## WMo₆CrN₈ [Pm]
r2SCAN meta-GGA results
remark: doubtful: it includes the strain energy of another functional's geometry
ΔE_f: -0.5 eV per atom

## In2GaP2As [P3m1]
DFT (PBEsol) results
ΔE_f: -0.2 eV per atom

## InScO₃ [P3m1]
DFT (PBE) results
remark: doubtful: it includes the strain energy of another functional's geometry
ΔE_f: -2.3 eV per atom

## Y₄AgNiO₈ [Cmmm]
PBE+U results
ΔE_f: -2.7 eV per atom

## Li7Fe4VO12 [C2]
PBE+U results
ΔE_f: -2.1 eV per atom

## Zr4Pt3NiGe4 [R3m]
optB88-vdW results
remark: doubtful: it includes the strain energy of another functional's geometry
ΔE_f: -0.9 eV per atom

## ScIn₃N₄ [Pm3̄m]
PET-OMAD-S (machine-learned potential) results
ΔE_f: -0.4 eV per atom

## Li₂NCl [P6̄m2]
SCAN results
remark: doubtful: it includes the strain energy of another functional's geometry
ΔE_f: -1.2 eV per atom

## Ru₂NS [Pmm2]
DFT (PBEsol) results
remark: doubtful: it includes the strain energy of another functional's geometry
ΔE_f: 0.3 eV per atom

## Au5Sn [R32]
DFT (PBE) results
remark: doubtful: it includes the strain energy of another functional's geometry
ΔE_f: 0.0 eV per atom
experiment: formation enthalpy -34.8 kJ/mol (ζ′, hcp)

## Sr₂CdGaBi₄ [I4̄m2]
LAK results
remark: doubtful: it includes the strain energy of another functional's geometry
ΔE_f: -0.4 eV per atom

## InBAsSb [R3m]
PET-MAD-S 1.6 (machine-learned potential) results
ΔE_f: 0.1 eV per atom

## HfTa₃C₄ [Pm3̄m]
PET-OMat-S (machine-learned potential) results
ΔE_f: -0.7 eV per atom

## CdGeN2 [P-6m2]
SevenNet-l3i5 (machine-learned potential) results
remark: doubtful: it includes the strain energy of another functional's geometry
ΔE_f: 1.0 eV per atom

## PbHgSe2 [P-6m2]
rVV10 results
ΔE_f: -0.1 eV per atom

## W₂MnSi [Fm3̄m]
MACE-MPA-0 (machine-learned potential) results
remark: not the ground state
ΔE_f: 0.1 eV per atom